| compound | case | theory | remark | relaxed depth of the F that stays (below the host's highest atom, negative above it) [Å] | number of the slab's bonds left broken (between the atoms that remain, after relaxing) |
|---|---|---|---|---|---|
| fluorinated (-111) facet of m-HfO₂ carrying 18.3 F per nm² | one impact of a neutral 5 eV F atom, incident along the normal, on a line that passes 1.14 Å from F 1.0 Å above the top and 1.30 Å from Hf 0.5 Å below the top, slab at 0 K | r2SCAN molecular dynamics | not checked against measurements; one trajectory, not a mean | -1.1 | 0.00 |